Calculated properties

Al₂PAs (No. 156), external pressure of 2 GPa
functional: GFN1-xTB (tight binding)
V/N: 20.9 Å3/atom